SiICH3/Ti5Si3(0001) with mixed Si/Ti termination | optB88-vdW//rev-vdW-DF2 (remark: the same calculation in rev-vdW-DF2 missed its lab check; the program warned about an electronic state) | E_f (vs. CH4(g), SiH4(g), HI(g), H2(g)) -2.42 eV
gas-phase reaction SeMeEt → SeMe + Et | a collision-limit estimate on r2SCAN-D4//PBE0-D3(BJ) (remark: not checked against measurements) | log10 of the upper-bound first-order rate constant (s⁻¹) in the high-pressure limit at 200 °C -7.0 | log10 of the upper-bound first-order rate constant (s⁻¹) in the high-pressure limit at 300 °C -2.5 | log10 of the upper-bound first-order rate constant (s⁻¹) in the high-pressure limit at 400 °C 0.7
hydroxylated m-ZrO2(001), OH_br density = 7.5 nm⁻² (br = bridging), reaction O-H* + AlMe2(OiPr) → O-AlMe(OiPr)* + CH4 (first ligand exchange), periodic surface cell, 1.07 nm² | HSE06-D3(BJ)//r2SCAN+rVV10 (remark: not checked against measurements) | adsorption energy before reaction, E(adsorbed) − E(separated) -2.84 eV | reaction energy with both reactants and products at infinite separation -2.83 eV | overall reaction energy at the best site found, separated reactants to separated products -4.27 eV | reaction energy from separated reactants to adsorbed products, before desorption -3.05 eV | desorption energy of the gaseous product 0.22 eV
gas-phase reaction Zr(NEt2)4 + HF → ZrF(NEt2)3 + HNEt2 | r2SCAN-D4//PBE0-D3(BJ) (remark: not checked against measurements) | enthalpy of reaction at 298 K -136.9 kJ/mol
gas-phase reaction Al(CH2CHCH2)Cl2 → AlHCl2 + CH2CCH2 | ωB97M-V//PBE0-D3(BJ) (remark: not checked against measurements) | enthalpy of reaction at 298 K 166.4 kJ/mol
aqueous-phase Si–F hydrolysis of Si(OH)3-F by H2O, microsolvated by 3 additional waters, in pure water, associative channel | ωB97M-V/SMD//B3LYP-D4 (remark: this method missed its lab check) | electronic part (gas phase) of the Gibbs activation barrier at 25 °C 13.1 kJ/mol | continuum solvation contribution to ΔG‡ at 25 °C 3.8 kJ/mol | ΔZPE term of the free-energy barrier ΔG‡ at 25 °C 11.1 kJ/mol | ΔH‡_thermal (25 °C, excl. ZPE) -5.2 kJ/mol | entropy term (-TΔS) of the free energy barrier at 25 °C 53.3 kJ/mol
the gas-phase reaction Ge(OiPr)2 → Ge(OiPr) + OiPr | a collision-limit estimate on r2SCAN-D4//PBE0-D3(BJ) (remark: not checked against measurements) | log10 of the upper-bound first-order rate constant (s⁻¹) in the high-pressure limit at 200 °C -21.8 | log10 of the upper-bound first-order rate constant (s⁻¹) in the high-pressure limit at 300 °C -14.6 | log10 of the upper-bound first-order rate constant (s⁻¹) in the high-pressure limit at 400 °C -9.4
amorphous InGaZnO4 (cooled at 270 K/ps), Ga atom (bonded to 4 O; 3.95 Å from the defect) at interstitial H (charge -1; as a hydroxyl; nearest metals Zn at 2.5 Å, In at 2.7 Å, Ga at 2.9 Å, In at 3.0 Å and In at 3.0 Å) | LAK on r2SCAN geometries (remark: such values missed their lab check; a learned potential made the glass; it may ionize in a larger cell; metals trap two of the electrons, and in HSE06 such forms are almost never as stable as charge +1) | ⁷¹Ga quadrupolar coupling constant C_Q 16.3 MHz
amorphous SiO2 with 4.1 OH per nm², reaction O-[C3H9Si]* + Ru(EtCp)2 → O-Ru(EtCp)* + [C3H9Si]EtCp (Ru(EtCp)2 = bis(ethylcyclopentadienyl)ruthenium) at a full inhibitor layer of hexamethyldisilazane (bound by SiMe3(NHSiMe3) + H* → SiC3H9* + SiC3H11N; 2.8 per nm²), 1.45 nm² cell | optB88-vdW//r2SCAN+rVV10 (remark: not checked against measurements; from a constrained structure, not a true saddle; one patch of a glass that a learned potential made; the slab has a lower form) | apparent activation energy relative to the separated reactants 3.29 eV | energy barrier with respect to the adsorbed state 4.10 eV
clean NiSi(010) surface (indexed in Pnma with b as the shortest axis), surface Ni atom (bonded to 6 Si, and to Ru of the adsorbate; 1.5 Å below the adsorbate-free surface's top heavy atom) beside reacted RuO4 (split into O3Ru (on Ni and Si) and O (on Si)), 0.89 nm⁻² coverage | PBEsol ΔSCF on r2SCAN+rVV10 geometries (remark: its lab check passed, but had no case like this; the thin slab distorts; the surface is metastable, as it has a lower form; its calibration, in a metal, may not carry over; other products may be lower) | Fermi-referenced Ni 2p3/2 XPS binding energy calibrated to a single measured peak 853.42 eV
gas-phase dissociative electron attachment e⁻ + MoCp(CO)(NO) → Mo(CO)(NO) + Cp⁻ | r2SCAN-D4//ωB97X-D3(BJ) (remark: not checked against measurements; the double hybrid and the other functionals disagree; a ground state's spin is unsure) | 0 K thermochemical threshold energy 2.62 eV
N_O in amorphous In-Ga-Zn-O (In:Ga:Zn = 3:1:2), in place of an O atom that was bonded to four In atoms at 2.10, 2.18, 2.21 and 2.27 Å | DFT (r2SCAN) (remark: a learned potential made the glass; not checked against measurements, and a related check on crystals missed; a single hole may be bound too weakly; one site in one model; includes a lasting rearrangement of the glass) | E_c − ε(+/0) 0.47 eV | ε(+/0) − E_v 0.70 eV